Crystal; Symmetry; System; Theory; Result
Ge2SnSiO8; P1; neutral O vacancy (site 2 of 8), 36-atom simulation cell, with respect to the elemental phases; MACE-MPA-0 (machine-learned potential); E_f 3.7 eV
WMo; P4/mmm; neutral Mo on the W site, +0.75% biaxial strain in the (001) plane, 32-atom supercell; LDA; electronic DOS in a window of about ±0.4 eV centered on the Fermi energy 0.573 states/eV per atom
ScInAl2N4; Pm; -; PBE; direction-averaged optical dielectric constant 5.915
BaSrTi2O6; Pm; -; PBEsol; "a 3.933 angstrom; lattice parameter b 7.860 angstrom; unit-cell parameter c 3.981 angstrom"